Simulation summary

Within PET-OMAD-S (machine-learned potential), Hf2ZrMoSi2 [Fmm2, #42] is found to have a heat of formation of -0.68 eV per atom. Within TM, AgZn2InS4 [I-42m, #121] is found to have a heat of formation of -0.57 eV per atom. LiCuInAlSe4 [I-4, #82] was studied in PET-OMat-S (machine-learned potential), where its heat of formation equals -0.75 eV per atom. rutile tin dioxide was studied in MS-PBEl, where its heat of formation equals -1.61 eV per atom. Experimentally, SnO2 (P42/mnm) has a formation enthalpy of -580 kJ/mol (rutile). Within HSE06+D3(BJ), HgHCl [P1] is found to have a heat of formation of -0.38 eV per atom. InAl2BAs4 [P3m1] was studied in MACE-MPA-0 (machine-learned potential), where its heat of formation equals -0.08 eV per atom. AgAl7 [P-1, #2] was studied in PET-OMAD-S (machine-learned potential), where its heat of formation equals 0.02 eV per atom. MgCu2GeTe2Se2 [Fmm2] was studied in DFT (PBEsol), where its heat of formation equals -0.33 eV per atom. Hf2N2O [I4/mmm, #139] was studied in r2SCAN meta-GGA (remark: doubtful), where its heat of formation equals -2.42 eV per atom. ordered In0.5Al0.5As0.75P0.25 [R3m, #160] was studied in HSE06 hybrid DFT, where its heat of formation equals -0.47 eV per atom. Y4Ru3Pd [P4/mmm, #123] was studied in r2SCAN meta-GGA, where its heat of formation equals -0.50 eV per atom. Be5Cu [F-43m, #216] was studied in DFT-LDA, where its heat of formation equals -0.07 eV per atom. Ta3VGa4 [Cm, #8] was studied in r2SCAN+rVV10+SOC (remark: doubtful: it includes the strain energy of another functional's geometry), where its heat of formation equals -0.24 eV per atom. ordered Mg0.4Zn0.6S0.8Se0.2 [R3m, #160] was studied in DFT-LDA, where its heat of formation equals -1.07 eV per atom. ordered Rb0.5K0.5HCl2 [I422, #97] was studied in r2SCAN-L, where its heat of formation equals -1.40 eV per atom. BaPtInSn2 [Imm2, #44] was studied in rev-vdW-DF2, where its heat of formation equals -0.61 eV per atom.